Computed values

## isolated slab with 5 metal-atom layers built from bulk non-polar Pbcn Hf0.5Zr0.5O2 in the (111) orientation, indexing cell: 4.9 × 5.7 × 5.2 Å, cation order: alternating Hf/Zr planes, biaxial strain: +1.5%, adsorbates: none
PBEsol on r2SCAN+rVV10 geometries results
remark: not checked against measurements; it may have no barrier to the lower form; only metastable
E_surf (mean of both faces, relative to the equally strained crystal): 1.3 J m⁻²
relative energy (unstrained monoclinic P21/c bulk taken as zero): 564.4 meV per cation
magnitude of the vacuum potential step across the slab: 0.10 eV

## free-standing (112) slab of tetragonal (P42/nmc) HfO2 with 10 cation layers, orientation given in the axes of a 3.6 × 3.6 × 5.2 Å cell, both faces clean
PBEsol on r2SCAN+rVV10 geometries results
remark: not checked against measurements; it may have no barrier to the lower form; only metastable
E_surf (mean of both faces): 1.6 J m⁻²
energy measured from that of the bulk P21/c monoclinic structure: 502.9 meV per cation

## cobalt metal [No. 225], (3 -1 1)-oriented surface, unreconstructed (100) vicinal
r2SCAN+rVV10 on rescaled PBEsol geometries results
remark: not checked against measurements
E_surf: 3.0 J m⁻²